First-principles data

Crystal; Symmetry; Functional; Remark; Result; experiment
Co5Ge2Bi; P63/mmc; r2SCAN+rVV10; the magnetic order is undecided; "maximum local magnetic moment 1.66 μB; spontaneous magnetization 0.66 T; absolute spin polarisation at the Fermi level 52 %; energy of the lowest non-ferromagnetic order relative to the ferromagnetic state 1 meV per magnetic atom"; -
CuMg2MnNi2; Cmcm; r2SCAN; -; "maximum local magnetic moment 3.61 μB; spontaneous magnetization 0.59 T; absolute spin polarisation at the Fermi level 17 %; energy of the lowest non-ferromagnetic order relative to the ferromagnetic state 59 meV per magnetic atom"; -
Li8NbO6; P-1; r2SCAN; -; "maximum local magnetic moment 0.45 μB; spontaneous magnetization 0.00 T; energy of the lowest non-ferromagnetic order relative to the ferromagnetic state -4 meV per magnetic atom"; -
Co4Fe7Ga; P-1; r2SCAN; -; "maximum local magnetic moment 2.94 μB; spontaneous magnetization 2.20 T; absolute spin polarisation at the Fermi level 32 %; energy of the lowest non-ferromagnetic order relative to the ferromagnetic state 120 meV per magnetic atom"; -
KO2V; R-3m; r2SCAN; -; "maximum local magnetic moment 1.52 μB; spontaneous magnetization 0.00 T; energy of the lowest non-ferromagnetic order relative to the ferromagnetic state -18 meV per magnetic atom"; -
AgIn2Mn2Rh3; Pmmn; r2SCAN; -; "maximum local magnetic moment 4.09 μB; spontaneous magnetization 0.83 T; absolute spin polarisation at the Fermi level 5 %; energy of the lowest non-ferromagnetic order relative to the ferromagnetic state 19 meV per magnetic atom"; -
Mn(AsF6)2 (manganese(II) hexafluoroarsenate); P2_1; r2SCAN+U+rVV10; the magnetic order is undecided; "maximum local magnetic moment 4.29 μB; spontaneous magnetization 0.32 T; energy of the lowest non-ferromagnetic order relative to the ferromagnetic state -1 meV per magnetic atom"; -
Co15Ni2Pb; Cmcm; r2SCAN; the magnetic order is undecided; "maximum local magnetic moment 2.02 μB; spontaneous magnetization 1.54 T; absolute spin polarisation at the Fermi level 57 %; energy of the lowest non-ferromagnetic order relative to the ferromagnetic state 0.0 meV per magnetic atom"; -
Heusler Ni2MnSn; Fm-3m; r2SCAN; -; "maximum local magnetic moment 3.84 μB; spontaneous magnetization 0.95 T; absolute spin polarisation at the Fermi level 22 %; energy of the lowest non-ferromagnetic order relative to the ferromagnetic state 83 meV per magnetic atom"; saturation magnetisation 0.754 T (full Heusler, approximate value)
CoFe3Y2; R-3m; r2SCAN; -; "maximum local magnetic moment 2.68 μB; spontaneous magnetization 0.81 T; absolute spin polarisation at the Fermi level 16 %; energy of the lowest non-ferromagnetic order relative to the ferromagnetic state 149 meV per magnetic atom"; -
Co5Fe6Si; Imm2; r2SCAN; -; "maximum local magnetic moment 3.06 μB; spontaneous magnetization 2.14 T; absolute spin polarisation at the Fermi level 61 %; energy of the lowest non-ferromagnetic order relative to the ferromagnetic state 185 meV per magnetic atom"; -
orthorhombic lithium superoxide; -; r2SCAN; -; "maximum local magnetic moment 0.27 μB; spontaneous magnetization 0.00 T; energy of the lowest non-ferromagnetic order relative to the ferromagnetic state -20 meV per magnetic atom"; -
Cu6F42HfMnSb6; R-3; r2SCAN; -; "maximum local magnetic moment 4.21 μB; spontaneous magnetization 0.00 T; energy of the lowest non-ferromagnetic order relative to the ferromagnetic state -1 meV per magnetic atom"; -
CsCu6O8; Immm; r2SCAN; the magnetic order is undecided; "maximum local magnetic moment 0.44 μB; spontaneous magnetization 0.00 T; absolute spin polarisation at the Fermi level 0.00 %; energy of the lowest non-ferromagnetic order relative to the ferromagnetic state 0.0 meV per magnetic atom"; -
BaO6Rh3; Cmcm; r2SCAN; the magnetic order is undecided; "maximum local magnetic moment 0.18 μB; spontaneous magnetization 0.00 T; absolute spin polarisation at the Fermi level 0.00 %; energy of the lowest non-ferromagnetic order relative to the ferromagnetic state 0.0 meV per magnetic atom"; -
AuMn11Se12; C2/m; r2SCANh; -; "maximum local magnetic moment 4.44 μB; spontaneous magnetization 0.10 T"; -